Computed values

With HSE06, we obtain for Al$_{2}$TeSe [P-6m2] a theoretical smallest direct gap of 2.035 eV.